Simulation summary

| Formula | Space group | Method | Result |
|---|---|---|---|
| Nb2Ru | P-3m1, No. 164 | PET-OMAD-S (machine-learned potential) | volume 16 Å³ per atom |
| Cu2O2Pb | I41/amd, No. 141 | MACE-MPA-0 (machine-learned potential) | ΔE_f -0.8 eV/atom |